{"compound": "Ca4BiTe2Br", "space_group": "I4/mmm", "system": "at 1 GPa", "method": "HSE06 hybrid DFT", "lattice constant a [Å]": 6.293, "lattice constant c [Å]": 12.74, "density [g/cm³]": 4.636, "mean distance to the nearest neighbour [Å]": 3.124, "shortest distance from Br to its first shell of neighbours [Å]": 3.146, "longest distance from Br to its first shell of neighbours [Å]": 3.284}
{"compound": "HfRu2Si", "space_group": "Fm-3m", "method": "DFT (PBEsol)", "Poisson's ratio (Hill average)": 0.299, "longitudinal speed of sound in a polycrystal [km/s]": 5.847, "transverse speed of sound in a polycrystal [km/s]": 3.129, "elastic Debye temperature [K]": 428.7}
{"compound": "O6SnSrTe", "space_group": "P312", "method": "PET-OMat-S (machine-learned potential)", "volume [Å³/atom]": 15.2}
{"compound": "lead tantalum oxide Pb2TaO4", "space_group": "I4/mmm", "system": "under 2 GPa pressure", "method": "r2SCAN meta-GGA", "lattice constant a [Å]": 3.972, "density [g/cm³]": 10.43, "mean distance to the nearest neighbour [Å]": 2.131, "mean distance from the Pb site to its 9 nearest neighbours [Å]": 2.834}